Simulation summary

r²SCAN-D4//ωB97X-D3(BJ) gives the gas-phase ion-pair formation e⁻ + MoO2MeCl → Mo(O)MeCl⁺ + O⁻ + e⁻ (remark: not checked against measurements) a thermochemical threshold energy at 0 K of 13.42 eV. CCSD(T)//ωB97X-D3(BJ) gives electron-induced dipolar dissociation (DD) of an isolated Te(OH) molecule into Te⁺ and [OH]⁻ (remark: not checked against measurements) a thermochemical threshold energy at 0 K of 9.68 eV.